Calculated properties

According to DFT (r2SCAN), TiTaMnRu (space group F-43m) has a shear modulus of 118 GPa, a Young's modulus of 305 GPa, a Poisson ratio of 0.29, a density of 11.1 g/cm³, a hydrostatic bulk modulus of 241 GPa and a universal anisotropy index of 0.45.
At the DFT (r2SCAN) level, Cu1 Ge1 In2 O6 (space group P1) shows an electron mass (at 9° from a) of 8.5 m_e and an electron mass (at 9° from c) of 21 m_e.
According to DFT (r2SCAN), intermetallic Ba8CaMg2 (space group Immm) has a nearest neighbours (Ba–Ba) of 3.84 Å, a nearest neighbours (Ba–Mg) of 3.89 Å and a nearest neighbours (Ba–Ca) of 3.91 Å.
According to r2SCAN+rVV10, the niobium tungsten sulfide Nb2WS6 (space group C2/m) has a plasma frequency of 1.82 eV, a rms Fermi velocity of 2.70 ×10⁵ m/s, a resistivity times mean free path of 44.3 ×10⁻¹⁶ Ω m², a lowest plasma frequency of 1.02 eV, a highest plasma frequency of 2.62 eV and a resistivity times mean free path along best axis of 22.8 ×10⁻¹⁶ Ω m².
According to r2SCAN+rVV10, ordered Cs0.5K0.5ZnCl3 (space group C2/c) has a hole mass (at 26° from c) of 3.0 m_e, a hole mass (at 9° from [101]) of 7.3 m_e and a hole mass (along b) of 7.7 m_e.
According to DFT (r2SCAN), the calcium nickel germanide Ca2Ni2Ge (space group C2/c) has a colour CIELAB (L*) of 78, a colour CIELAB (a*) of 0.00, a colour CIELAB (b*) of 6 and a colour CIELAB (C*) of 6.
According to r2SCAN+rVV10, the zirconium tin sulfide ZrSnS4 (space group C2/m) has a volume of 23.2 Å³ per atom.
At the r2SCAN+rVV10 shifted to the HSE06 gap level, Sr2Sn(OH)8 (space group P21/c) shows a refractive index at long wavelengths of 1.64, an electronic permittivity of 2.67, a refractive index at 589 nm of 1.65, a birefringence at long wavelengths of 0.027, a birefringence at 589 nm of 0.029 and a Abbe number of 61.
According to r2SCAN+U+rVV10, the cesium lead manganese chloride CsPb2MnCl8 (space group P-1) has a mean Bader charge (Cs) of 0.88 e, a mean Bader charge (Pb) of 1.33 e, a mean Bader charge (Mn) of 1.60 e and a mean Bader charge (Cl) of -0.64 e.
According to DFT (r2SCAN), the calcium palladium zinc arsenide Ca3Pd2Zn2As4 (space group P-3m1) has an elastic constant (C11) of 147 GPa, an elastic constant (C12) of 72.5 GPa, an elastic constant (C13) of 36.4 GPa, an elastic constant (C33) of 95.6 GPa, an elastic constant (C44) of 27.7 GPa and an elastic constant (C14) of -2.8 GPa.
According to DFT (r2SCAN), intermetallic BaMg11Zn (space group C2/m) has a reflectance (450 nm) of 82 %, a reflectance (550 nm) of 81 %, a reflectance (633 nm) of 81 % and a reflectance (650 nm) of 81 %.
According to r2SCAN+rVV10, PtSn3S8 (space group R-3m) has a hole mass (in the ab plane) of 1.8 m_e and a hole mass (along c) of 0.76 m_e.
At the DFT (r2SCAN) level, Mg5IrAg4 (space group P4/mmm) shows a colour CIELAB (L*) of 87, a colour CIELAB (a*) of -2, a colour CIELAB (b*) of -1 and a colour CIELAB (C*) of 2.
According to hybrid DFT (HSE06), the potassium strontium beryllium chloride K2SrBe2Cl8 (space group R-3m) has a calculated band gap of 6.47 eV.
At the r2SCAN+U level, the calcium lanthanum manganese oxide Ca3LaMn4O12 (space group Pm) shows a mean Bader charge (Ca) of 1.61 e, a mean Bader charge (La) of 2.15 e, a mean Bader charge (Mn) of 1.96 e and a mean Bader charge (O) of -1.24 e.
According to DFT (r2SCAN), intermetallic Co3Ga (space group Immm) has a width of hyperbolic range of 0.00 eV and a mean interband ε2 from 800 to 2500 nm of 25.
According to DFT (r2SCAN), Ag1 Fe1 O1 Se1 (space group P4/nmm) has a formation energy of -0.78 eV per atom.
According to DFT (r2SCAN), the iron nickel silicide Fe2NiSi (space group I4/mmm) has a volume of 11.1 Å³ per atom.
At the r2SCAN+rVV10 level, RbBa2PuBr8 (space group Pmmm) shows a calculated band gap of 0.90 eV.
At the DFT (r2SCAN) level, La4PdN (space group C2/c) shows a mean Bader basin volume (La) of 29.0 Å³, a mean Bader basin volume (Pd) of 34.8 Å³ and a mean Bader basin volume (N) of 15.2 Å³.
At the DFT (r2SCAN) level, intermetallic Pt2CuZn8 (space group Immm) shows a states at the Fermi level per eV per atom of its element (Pt 5d) of 0.16, a states at the Fermi level per eV per atom of its element (Cu 3d) of 0.067 and a states at the Fermi level per eV per atom of its element (Zn 3d) of 0.006.
According to r2SCAN+rVV10 shifted to the HSE06 gap, C7H6Cl2N2O (space group P21/c) has a refractive index at 589 nm (nearly perpendicular to the ab plane) of 1.67, a refractive index at 589 nm (along b) of 1.86 and a refractive index at 589 nm (at 4° from a) of 1.90.
At the DFT (r2SCAN) level, NiAuBi2 (space group P-3m1) shows an absorption of a small sphere in water (400 to 700 nm) of 11 μm²/μm³ and an absorption of a small sphere in water (700 to 1350 nm) of 3.2 μm²/μm³.
According to r2SCAN+U+rVV10, As2 F13 Fe1 H3 O1 (space group Pnma) has an electrons per atom (filled shells, Fe 3d) of 6.1, a band centre from the valence band top (filled shells, Fe 3d) of -3.01 eV, an electrons per atom (filled shells, H 1s) of 0.3, a band centre from the valence band top (filled shells, H 1s) of -10.69 eV, an electrons per atom (filled shells, As 4s) of 0.6 and a band centre from the valence band top (filled shells, As 4s) of -12.07 eV.